{"compound": "Ag3Ba3Mg", "space_group": "No. 2", "system": "neutral Ba-site vacancy (7-fold site), 28-atom cell, from the pure elements", "method": "SG4", "remark": "doubtful: it includes the strain energy of another functional's geometry", "formation energy [eV]": 1.9}
{"compound": "CaPd6Ta", "space_group": "No. 123", "system": "neutral H in an interstitial position, 32-atom cell, from the pure elements", "method": "DFT (PBEsol)", "remark": "doubtful", "formation energy [eV]": -0.4}
{"compound": "Mg2N4SiSn", "space_group": "No. 17", "system": "neutral Sn-site vacancy, 32-atom cell, from the pure elements", "method": "SevenNet-0 (machine-learned potential)", "formation energy [eV]": 7.2}
{"compound": "Al2InNP2", "space_group": "No. 119", "system": "neutral Al on the P site, 30-atom cell, from the pure elements", "method": "HSE06 hybrid DFT", "remark": "doubtful: it includes the strain energy of another functional's geometry", "formation energy [eV]": 3.6}
{"compound": "AuMoTi2", "space_group": "No. 123", "system": "neutral Ti on the Mo site, 32-atom cell, from the pure elements", "method": "DFT (PBEsol)", "formation energy [eV]": 0.4}
{"compound": "Hf4Mn", "space_group": "No. 87", "system": "neutral Hf on the Mn site, 25-atom cell, Hf-rich", "method": "r2SCAN meta-GGA", "formation energy [eV]": 1.5}
{"compound": "Nb3Mo13", "space_group": "Amm2", "system": "neutral C interstitial, 32-atom cell, Mo-rich", "method": "DFT (PBEsol)", "formation energy [eV]": 1.1}
{"compound": "SnSi2Ge3", "space_group": "P63mc", "system": "neutral Si vacancy (site 2 of 2), 36-atom cell, from the pure elements", "method": "DFT (PBEsol)", "formation energy [eV]": 0.5}